DFT results

two C-for-S substitutions on adjacent sites of one S plane in free-standing 2H-phase monolayer WS2 / hybrid DFT (HSE06) (remark: the spin is unsure; may be a broken-symmetry spin state; such sites, shapes and spins missed their lab check) / μ_spin, net, at charge -2: 0.0 Bohr magnetons